When Pd₂HoGe [Pnma] is calculated with GGA-PBE, the mass density is 10.17 g/cc, the energy relative to the most stable decomposition products is -26 meV atom⁻¹ and the density of states at the Fermi energy is 0.34 per eV per atom. We ran r2SCAN+U on Sr2NiTaO6 [I4/m] and found that its mass density is 7.03 g/cc, its energy relative to the most stable decomposition products is 27 meV atom⁻¹ and its density of states at the Fermi energy is 0.08 per eV per atom.